low-density a-InGaZnO4 model with ρ = 5.24 g·cm⁻³, In atom (with a share of the trapped electrons; neighbours O at 2.07, 2.13 and 2.21 Å; nearest metal In at 2.84 Å; 1.78 Å from the defect) at an O vacancy holding one H (charge -1; as H on metal; the missing O was bonded to 2 In and 1 Zn; nearest metals In at 1.6 Å, In at 1.8 Å, Zn at 2.2 Å, Zn at 2.6 Å and In at 3.4 Å); r²SCAN ΔSCF (remark: not checked against measurements; a learned potential made the glass; metals trap two of the electrons, and in HSE06 such forms are almost never as stable as charge +1; without the cell's charged background, about 0.2 eV higher per unit of positive charge); In 3d core-level binding energy shift relative to the In average in the defect-free film -0.14 eV